First-principles data

formula; symmetry; theory; minimum distance from Pb to its nearest neighbors [Å]; first-shell Pb bond distance (max.) [Å]
monoclinic CdPb3Se4; C2/m; r²SCAN; 2.996; 3.189
monoclinic MgPbSn2Te4; P2/m; r²SCAN; 3.197; 3.204